At the DD-r²SCAN level, a C self-interstitial complexed with Mg replacing Si (C(i)–Mg(Si)) in 4H-silicon carbide (P6_3mc, #186) (at the k site of Si, total magnetic moment 1 μ_B for q = -1 and 0 μ_B for q = -2) (remark: such values missed their lab check) shows an emission bandwidth at 0 K for hole capture by a center of charge -2 of 0.47 eV.

According to r²SCAN, substitutional Sb complexed with substitutional As (Sb(Si)–As(Si)) in diamond cubic silicon (Fd-3m, #227) (spin state with total moment 0 μB for defect charge +2 and 1 μB for defect charge +1) (remark: the pair isn't bound at some charges; such values missed their lab check) has a PL FWHM (0 K, electron capture, initial charge +2) of 0.05 eV and an emission bandwidth at 0 K for hole capture by a center of charge +1 of 0.08 eV.